Calculated properties

ScCrSbO$_{6}$ in Cc was studied in r2SCAN+U, where its net spin moment equals 0.22 μB per atom.

LuTiSbO$_{6}$ in P312 was studied in HSE06, where its net spin moment equals 0.00 μB per atom.

CuCdAlS3 in C222 was studied in r2SCAN+rVV10, where its net spin moment equals 0.00 μB per atom.

Within r2SCAN+rVV10, HgSn$_{3}$SbAs in P2$_{1}$/m is found to have a net spin moment of 0.00 μB per atom.

MgAlH5 in C2221 was studied in r2SCAN+rVV10, where its net spin moment equals 0.00 μB per atom.

Ca$_{2}$PF in R-3m was studied in r²SCAN, where its net spin moment equals 0.00 μB per atom.

Zr$_{5}$In$_{2}$C$_{3}$ in R-3m was studied in r²SCAN, where its net spin moment equals 0.00 μB per atom.

Na$_{2}$AlF$_{5}$ in Cmcm was studied in r²SCAN, where its net spin moment equals 0.00 μB per atom.

Within r²SCAN, PtTi3N2 in P63/mmc is found to have a net spin moment of 0.00 μB per atom.

Within r²SCAN, Lu$_{3}$S$_{4}$ in I4/mmm is found to have a net spin moment of 0.00 μB per atom.

Within r2SCAN+rVV10, CaIn$_{2}$Bi$_{2}$ in P6$_{3}$/mmc is found to have a net spin moment of 0.00 μB per atom.

rutile germanium oxide in P4$_{2}$/mnm was studied in r2SCANh, where its net spin moment equals 0.00 μB per atom.

Within HSE06, HfGeO4 in I41/a is found to have a net spin moment of 0.00 μB per atom.

Within r²SCAN, CrB-type HfAl in Cmcm is found to have a net spin moment of 0.00 μB per atom.

Within r²SCAN, La$_{2}$Au$_{3}$Al$_{4}$Ge in P4mm is found to have a net spin moment of 0.00 μB per atom.

Li$_{2}$CuSn in F-43m was studied in r²SCAN, where its net spin moment equals 0.00 μB per atom.

AlSiTe3 in P-31m was studied in vdW-DF-cx, where its net spin moment equals 0.00 μB per atom.

Hf$_{4}$Fe$_{2}$In$_{5}$ in Pbam was studied in r²SCAN, where its net spin moment equals 0.00 μB per atom.

α-zinc pyrovanadate was studied in r2SCAN+D4, where its net spin moment equals 0.00 μB per atom.

SiTe2 in C2/c was studied in r2SCAN+rVV10, where its net spin moment equals 0.00 μB per atom.

LiCaSn in P-6m2 was studied in r²SCAN, where its net spin moment equals 0.00 μB per atom.

MgNb$_{2}$N$_{3}$ in P6$_{3}$/mcm was studied in r²SCAN, where its net spin moment equals 0.00 μB per atom.

Within r²SCAN, Fe$_{5}$Pd$_{7}$ in C2/m is found to have a net spin moment of 1.48 μB per atom.

Within r2SCAN+rVV10, AgI$_{4}$ in P1 is found to have a net spin moment of 0.00 μB per atom.